Crystal	Symmetry	System	Functional	Remark	Result
TiRuNiAl	F-43m	neutral Al-on-Ru antisite, 32-atom cell	BLYP	-	near-Fermi-level density of states (DOS, window half-width ≈ 0.4 eV) 0.682 states/eV per atom
YMn8Fe4	Immm	Zn substituting for Mn (14-fold site), 1 in 16	PBEsol	doubtful	near-Fermi-level density of states (DOS, window half-width ≈ 0.4 eV) 1.231 states/eV per atom; spin polarization around the Fermi energy 7.09 %; total spin magnetic moment of the cell 9.665 μ_B; maximum site-projected spin moment 2.237 μ_B
Y2Ni4AuAs3	P-4m2	-	BEEF-vdW	-	near-Fermi-level density of states (DOS, window half-width ≈ 0.4 eV) 0.600 states/eV per atom
U2RhC2	I4/mmm	-	r2SCAN	-	near-Fermi-level density of states (DOS, window half-width ≈ 0.4 eV) 0.954 states/eV per atom; spin polarization around the Fermi energy 71.98 %; maximum site-projected spin moment 1.170 μ_B
Sc2CoAs	Amm2	Zn substituting for As, 1 in 6	r2SCAN	-	near-Fermi-level density of states (DOS, window half-width ≈ 0.4 eV) 0.615 states/eV per atom
ordered Sc₃Ga₀.₂₅Al₀.₇₅	P4/mmm	-	LDA	-	near-Fermi-level density of states (DOS, window half-width ≈ 0.4 eV) 1.275 states/eV per atom
ordered CaMg₀.₅Zn₁.₅	P6₃/mmc	cadmium substitutional on magnesium (Cd_Mg), 1 in every 6 substituted	HSE06	-	near-Fermi-level density of states (DOS, window half-width ≈ 0.4 eV) 0.432 states/eV per atom
Sc4IrPt2Zn	R-3m	neutral Zn vacancy, 32-atom cell	r2SCAN+SOC	-	near-Fermi-level density of states (DOS, window half-width ≈ 0.4 eV) 0.460 states/eV per atom
tetragonal YC₂	I4/mmm	tantalum substitutional on yttrium (Ta_Y), 1 in every 8 substituted	BEEF-vdW	-	near-Fermi-level density of states (DOS, window half-width ≈ 0.4 eV) 0.274 states/eV per atom
Ca2 Ir3 Ti1	P6₃/mmc	neutral calcium-on-iridium antisite (Ca_Ir), supercell size: 36 atoms	PBEsol	-	near-Fermi-level density of states (DOS, window half-width ≈ 0.4 eV) 0.644 states/eV per atom
Mo1 Nb1 Se4	C2/m	-	LDA	-	near-Fermi-level density of states (DOS, window half-width ≈ 0.4 eV) 0.571 states/eV per atom
Mg1 O4 Ti2	R3m	-	PBEsol	-	near-Fermi-level density of states (DOS, window half-width ≈ 0.4 eV) 0.437 states/eV per atom
Al6 Au1 Ba1	P4/mmm	-	PBEsol	-	near-Fermi-level density of states (DOS, window half-width ≈ 0.4 eV) 0.255 states/eV per atom
BaSrAu4	P6/mmm	neutral Sr-on-Ba antisite, 24-atom cell	WC	-	near-Fermi-level density of states (DOS, window half-width ≈ 0.4 eV) 0.341 states/eV per atom
Mo1 Nb1 S10 Ta3	Cm	phosphorus substitutional on sulfur (P_S) (site 7 of 10), 1 in every 30 substituted	rVV10	doubtful: the average over energy may be far from the value at the Fermi level itself, and can even change the other way	near-Fermi-level density of states (DOS, window half-width ≈ 0.4 eV) 0.560 states/eV per atom
Cl2 Cu1 O2 Sr2	I4/mmm	neutral oxygen vacancy (V_O), supercell size: 35 atoms	r2SCAN	-	near-Fermi-level density of states (DOS, window half-width ≈ 0.4 eV) 0.098 states/eV per atom
In1 Zn15	P6̄m2	gold substitutional on zinc (Au_Zn) (site 3 of 5), 1 in every 45 substituted	r2SCAN	-	near-Fermi-level density of states (DOS, window half-width ≈ 0.4 eV) 0.197 states/eV per atom
Au1 In6 La6 Ni1 Pt4	P6̄2m	-	r2SCAN+rVV10	-	near-Fermi-level density of states (DOS, window half-width ≈ 0.4 eV) 0.618 states/eV per atom; mixing enthalpy with respect to P6̄2m La₃Pt₂NiIn₃ and P6̄2m La₃Pt₂AuIn₃ -1.377 meV/atom
NiZnAs	F-43m	Al substituting for Zn, 1 in 8	PBEsol	-	near-Fermi-level density of states (DOS, window half-width ≈ 0.4 eV) 0.388 states/eV per atom
Hf3 S5 Te1	P3m1	antimony substitutional on tellurium (Sb_Te), 1 in every 4 substituted	HSE06+D3(BJ)	-	near-Fermi-level density of states (DOS, window half-width ≈ 0.4 eV) 0.150 states/eV per atom
Al1 Ru1 Zr1	P31m	cadmium substitutional on aluminum (Cd_Al), 1 in every 9 substituted	optB88-vdW	-	near-Fermi-level density of states (DOS, window half-width ≈ 0.4 eV) 0.704 states/eV per atom
Pd5 Ti3	P4/mmm	niobium substitutional on titanium (Nb_Ti) (next to 9 Pd and 5 Ti), 1 in every 12 substituted	r2SCAN+SOC	-	near-Fermi-level density of states (DOS, window half-width ≈ 0.4 eV) 0.723 states/eV per atom
V3Ni5	Pbam	-	HSE06	-	near-Fermi-level density of states (DOS, window half-width ≈ 0.4 eV) 0.617 states/eV per atom
Mo8 Nb2 Ta1	C2/m	-	HSE06	-	near-Fermi-level density of states (DOS, window half-width ≈ 0.4 eV) 0.417 states/eV per atom
Mg1 Sc4 Se8 Y1	R3m	neutral scandium vacancy (V_Sc) (4-fold site), supercell size: 28 atoms	HSE06	-	near-Fermi-level density of states (DOS, window half-width ≈ 0.4 eV) 0.247 states/eV per atom
Pd2 Ti1	I4/mmm	-	r2SCAN+rVV10+SOC	-	near-Fermi-level density of states (DOS, window half-width ≈ 0.4 eV) 0.591 states/eV per atom
Ti7Bi	I4/mmm	Mn substituting for Ti (next to 4 Bi and 8 Ti), 1 in 28	HSE06	-	near-Fermi-level density of states (DOS, window half-width ≈ 0.4 eV) 0.608 states/eV per atom; spin polarization around the Fermi energy 16.25 %; total spin magnetic moment of the cell 4.518 μ_B; maximum site-projected spin moment 4.351 μ_B
Mn1 P1 Rh1	P6̄2m	chlorine substitutional on phosphorus (Cl_P) (next to 3 Mn and 6 Rh), 1 in every 9 substituted	r2SCAN	-	near-Fermi-level density of states (DOS, window half-width ≈ 0.4 eV) 0.484 states/eV per atom; spin polarization around the Fermi energy -1.77 %; total spin magnetic moment of the cell 33.16 μ_B; maximum site-projected spin moment 3.981 μ_B
C1 Te2 Y4	P1̄	-	PBEsol	-	near-Fermi-level density of states (DOS, window half-width ≈ 0.4 eV) 0.687 states/eV per atom
Cu1 Rh5 Ti4	P4/mmm	cobalt substitutional on copper (Co_Cu), 1 in every 4 substituted	PBEsol	-	near-Fermi-level density of states (DOS, window half-width ≈ 0.4 eV) 0.927 states/eV per atom; spin polarization around the Fermi energy -8.50 %; total spin magnetic moment of the cell 1.921 μ_B; maximum site-projected spin moment 1.733 μ_B
Ir6 Ta1 Zr1	P4/mmm	neutral zirconium-on-tantalum antisite (Zr_Ta), supercell size: 32 atoms	PBEsol	-	near-Fermi-level density of states (DOS, window half-width ≈ 0.4 eV) 0.600 states/eV per atom
Ru2 Si1	C2/m	neutral ruthenium-on-silicon antisite (Ru_Si), supercell size: 36 atoms	HSE06	-	near-Fermi-level density of states (DOS, window half-width ≈ 0.4 eV) 0.504 states/eV per atom